rhombohedral Ga1 In1 Mg1 Se2 Te2 in R3m was studied in r²SCAN+rVV10, where its mass density equals 5.15 g/cm3, its atomization energy per atom equals 3.20 eV atom⁻¹ and its Fermi-level density of states equals 0.134 per eV per atom.
Within r²SCAN, delafossite CuCoO$_{2}$ (temperature: 300) is found to have a lattice thermal conductivity along the most conductive direction at room temperature (BTE, r2SCAN) of 111.13 W/(m·K), an average lattice thermal conductivity κ$_{L}$ at room temperature without isotope scattering (Boltzmann transport equation, r2SCAN) of 111.13 W/(m·K), a 4ph scattering rate Γ$_{4ph}$ normalised by the total rate for heat-carrying modes at room temperature (BTE with r2SCAN force constants) of 11.9 %, a mean free path above which phonons carry half of the heat at room temperature (Boltzmann transport, r²SCAN) of 128.4 nm, a lattice thermal conductivity along the a axis at room temperature from the Boltzmann transport equation with r2SCAN of 107.31 W/(m·K) and a lattice contribution to the thermal conductivity along b at room temperature (Boltzmann transport, r2SCAN meta-GGA) of 107.31 W/(m·K).
trigonal Ba2 Pd1 Rb6 in P-3m1 was studied in r²SCAN+rVV10, where its shear elastic modulus equals 2 GPa and its modulus of elasticity in tension equals 5 GPa.
Within r²SCAN+rVV10, Zr3SeS5 in Pmn21 is found to have a B$_{0}$ of 44 GPa.
tetragonal Ba1 F4 Yb1 in I4$_{1}$/amd was studied in r²SCAN, where its mean linear thermal expansion coefficient at room temperature within the full quasi-harmonic approximation (r2SCAN) equals 23.1 ppm/K, its r²SCAN fraction of the positive part of CTE(300 K) compensated by modes with γ$_{i}$ < 0 equals 0.00 % and its thermal expansion mismatch (r2SCAN mean α$_{L}$ at room temperature vs. 17 × 10⁻⁶/K) equals 3.3 ppm/K.
tetragonal Au1 P5 S4 Y10 in P4/mmm was studied in r²SCAN, where its net spin moment equals 0.00 μB/atom.
Within r²SCAN+rVV10, a (1 0 1)-oriented monoclinic ordered BiBr$_{2.5}$Cl$_{0.5}$ surface in Pm is found to have an E$_{surf}$ of 0.22 J m⁻².
cubic Ag1 Cd4 P11 in F-43m was studied in r²SCAN, where its net spin moment equals 0.00 μB/atom.
Within r²SCAN+rVV10, RuSiSe in Pmn21 is found to have a theoretical band-gap energy of 0.72 eV.
rhombohedral La2 O8 Si2 Sr1 in R-3m was studied in r²SCAN+rVV10, where its mass density equals 5.52 g/cm3, its decomposition energy (negative if stable) equals 41 meV per atom and its atomization energy per atom equals 6.79 eV atom⁻¹.
Within r²SCAN, Mg2BeB2C in P-6m2 is found to have a net spin moment of 0.00 μB/atom.
a (1 0 0)-oriented orthorhombic ordered In$_{0.8}$Ga$_{0.2}$N surface in Pna2$_{1}$ was studied in r²SCAN+rVV10, where its E$_{vac}$ − E$_{VBM}$ equals 5.34 eV.
M′-samarium tantalate was studied in r²SCAN, where its atomic volume equals 12.8 Å^3/atom.
Within r²SCAN+rVV10, a (0 0 1)-oriented tetragonal Hf3 Te2 surface in I4/mmm is found to have an E$_{surf}$ of 0.23 J m⁻².
orthorhombic nickel dioxide in Pnma was studied in r²SCAN, where its B$_{0}$ equals 170 GPa.
hexagonal B2 Ba3 O12 Ti3 in P-62m was studied in r²SCAN, where its high-frequency dielectric constant ε$_{∞}$ (r2SCAN) equals 4.59.